Simulation summary

Hf3V (Fm-3m) was studied in DFT (PBEsol) (remark: doubtful: the cell and its end members may not have kept one structure), where its energy of mixing from V and Hf in the Im-3m structure equals 107.0 meV/atom.